MACE-MPA-0 (machine-learned potential) gives the bismuth sulfide Bi3S4 (space group R-3m) (remark: doubtful: it includes the strain energy of another functional's geometry) a ΔEf of -0.3 eV per atom. HSE06 predicts that the (10-10) surface of hexagonal BaBr2 (space group P-62m) (7.3 Å film) has a VBM depth below vacuum of 8.1 eV. MN12-SX predicts that intermetallic MgYCu (space group P-62m) has an average DOS within approximately ±0.4 eV of the Fermi level of 0.707 states/eV per atom. r²SCAN predicts that GaAlAsSb (space group P1) has a unit-cell parameter a of 4.187 Å, a b lattice parameter of 8.383 Å and a c lattice constant of 9.314 Å. HSE06 predicts that a neutral Mo vacancy in Ta3Mo2 (space group R-3m) (35-atom cell, Ta-rich) (remark: doubtful: it includes the strain energy of another functional's geometry) has a formation energy E_f of 3.2 eV. HISS+SOC gives the (1 1 0) surface of zirconium palladium aluminum antimonide Zr2Pd2AlSb (space group I-42d) (11.0 Å thick layer) (remark: doubtful: it includes the strain energy of another functional's geometry) a specific surface energy of 1.9 J/m². TASK predicts that the (1 0 0) surface of intermetallic Mn4GaAl5 (space group C2/m) (11.8 Å thick layer) has a theoretical bandgap of 0.0 eV. HSE06 predicts that Cu substituting for Zn in Sc4AuZnGa2 (space group R-3m) (1 in 4) (remark: doubtful) has an average DOS within approximately ±0.4 eV of the Fermi level of 0.436 states/eV per atom. SOGGA predicts that the magnesium tantalum sulfide MgTa2S4 (space group Pnnm) has a ΔEf of -1.3 eV per atom. WC predicts that the (1 0 0) surface of strontium gold copper silicide SrAuCuSi2 (space group I-4m2) (4.2 Å thick layer) has a WF of 3.1 eV. HSE06 predicts that the strontium lanthanum aluminum oxide SrLa2AlO (space group P4/mmm) has an average DOS within approximately ±0.4 eV of the Fermi level of 0.373 states/eV per atom. LDA predicts that the (1 1 0) surface of intermetallic Y5Au4Al (space group P4/mmm) (10.1 Å thick layer) has a specific surface energy of 1.4 J/m².